wurtzite gallium mononitride, complex formed by Ga-site Si and a missing Ga atom, charge +1, spin 3/2, about C1 symmetry, nucleus: Ga with 4 N at 1.93 to 1.94 Å, 3.89 Å from the atom with the most spin, mean of 2 alike
functional: PBEsol on HSE06 geometries
remark: a state with opposed spins is lower; the ground state is unsure
⁶⁹Ga nuclear quadrupole coupling eQV_zz/h: 10.1 MHz
spin density integrated over the atom's Voronoi cell: -0.001 electrons